When the reaction Hf(NMe2)4 → C8H23HfN4* + H* (by C-H scission; Hf(NMe2)4 = tetrakis(dimethylamido)hafnium) at a full inhibitor layer of trimethylamine (bound by NMe3 → C3H8N* + ½ H2; 3.2 per nm²) on bare Ru(0001) surface (in-plane cell area 1.57 nm²) is calculated with r²SCAN+rVV10, the Bader net atomic charge of the reacting Ru at the saddle point is 0.06 e, the Bader net atomic charge of the reacting C at the saddle point is 0.27 e and the Bader net atomic charge of the reacting H at the saddle point is -0.07 e.